Calculated properties

Pt-Ag compound Pt$_3$Ag (space group I4/mmm), substitutional Pb on the Ag site (PbAg), 11.1% Pb doping / HLE17 / density of states within about 0.4 eV of the Fermi level: 1.022 states/eV per atom
rock-salt HfN (space group Fm-3m), Ga substituting for Hf, 1 in 16 / GGA-PBEsol / density of states within about 0.4 eV of the Fermi level: 0.296 states/eV per atom
Zr-Ti-Pd compound ZrTiPd$_2$ (space group P4/mmm) / MS-PBEl / density of states within about 0.4 eV of the Fermi level: 0.937 states/eV per atom
TaIr (space group Pmma), Cd substituting for Ir (site 2 of 2), 1 in 12 / r²SCAN+SOC / density of states within about 0.4 eV of the Fermi level: 0.736 states/eV per atom
Al$_2$AsIn$_3$N$_4$ (space group Cm) / BLYP / density of states within about 0.4 eV of the Fermi level: 0.065 states/eV per atom
Nb-W-Mo compound Nb$_3$WMo$_2$ (space group Cmmm), neutral missing Nb atom (VNb) (next to 6 Mo and 2 Nb), 24-site supercell / GGA-PBEsol / density of states within about 0.4 eV of the Fermi level: 0.797 states/eV per atom
Mg-Au-Cu compound MgAu$_3$Cu (space group C2/c), neutral Au-on-Mg antisite defect (AuMg), 30-site supercell / rev-vdW-DF2 / density of states within about 0.4 eV of the Fermi level: 0.293 states/eV per atom
SrIr6SiAs3 (space group P-6m2), neutral Ir-on-As antisite, 33-atom cell / HSE / density of states within about 0.4 eV of the Fermi level: 0.375 states/eV per atom
Y$_6$RuSb$_2$ (yttrium ruthenium antimonide) (space group P-62m), neutral interstitial Ru (Ru$_{\mathrm{i}}$), 27-site supercell / MS1 / density of states within about 0.4 eV of the Fermi level: 0.813 states/eV per atom
SrCaGaSi (strontium calcium gallium silicide) (space group Amm2), neutral Si-on-Ga antisite defect (SiGa), 28-site supercell / HSE / density of states within about 0.4 eV of the Fermi level: 0.264 states/eV per atom
HfTa$_2$AlC$_2$ (hafnium tantalum aluminum carbide) (space group P6$_3$/mmc) / HSE12s / density of states within about 0.4 eV of the Fermi level: 0.242 states/eV per atom
RuPb8 (space group P-62m) / HSE / density of states within about 0.4 eV of the Fermi level: 0.425 states/eV per atom
CoCuCrS$_4$ (cobalt copper chromium sulfide) (space group P222) / optPBE-vdW / density of states within about 0.4 eV of the Fermi level: 0.502 states/eV per atom / spin polarisation near the Fermi level: -57.51 % / largest spin moment on one atom: 1.491 μB / energy of mixing from Cu2CrS4 and Co2CrS4 in the P-42m structure: 6.961 meV/atom
Ta-Pd-Zn compound TaPd$_6$Zn (space group P4/mmm), neutral missing Pd atom (VPd) (next to 8 Pd and 4 Zn), 32-site supercell / OFR2 / density of states within about 0.4 eV of the Fermi level: 0.468 states/eV per atom
CuS$_2$Se$_3$Y$_6$ (space group C2/m) / r²SCAN / density of states within about 0.4 eV of the Fermi level: 0.381 states/eV per atom
La4InSnGe4 (space group P4/m) / BEEF-vdW / density of states within about 0.4 eV of the Fermi level: 0.497 states/eV per atom